crystal  symmetry  case  method  remark  E_surf [J m⁻²]
Lu₆Sc₅SiO₁₇N  Cm, #8  (100) facet  r2SCAN meta-GGA  -  1.2
BaIrSi₃  I4mm, #107  (110) facet  r2SCAN meta-GGA  -  0.9
TaCoNi₂  I4/mmm, #139  (110) facet  r2SCAN meta-GGA  -  2.9
TlLaCu₆Al₈O₂₄  Pm3̄, #200  (110) facet  r2SCAN meta-GGA  may be polar  1.5
Pt₂SnSb  Pmmn, #59  (101) facet  r2SCAN meta-GGA  -  0.8
alpha-germanium telluride  -  (011̄2) facet  r²SCAN+rVV10  -  0.4
Cu₂SiTe₂Se  Cmc2₁, #36  (110) facet  r²SCAN+rVV10  -  0.4
Sr2La2Mg2TaSbO12  P1  (-111) surface  r2SCAN meta-GGA  -  1.5
CaReO₄  I4₁/amd, #141  (310) facet  r2SCAN meta-GGA  -  0.3
Re₂AlGe  P4mm, #99  (001) facet  r2SCAN meta-GGA  -  1.6
Al₅Si₁₈C₂₀PN₄  P1, #1  (11̄0) facet  r2SCAN meta-GGA  may be polar  3.2
ZrWGe4  P6422  (11-21) surface  r2SCAN meta-GGA  -  1.3
Ba₃Ca₄H₁₂BrCl  P6̄, #174  (112̄0) facet  r2SCAN meta-GGA  -  0.4
AgTaO₃ (silver tantalate)  R3̄c, #167  (011̄8) facet  r²SCAN+rVV10  -  1.3
CaCo₂Pt₂  I4/mmm, #139  (103) facet  r2SCAN meta-GGA  -  1.2
In₇AlP₈  F4̄3m, #216  (331) facet  r²SCAN+rVV10  may be polar  1.1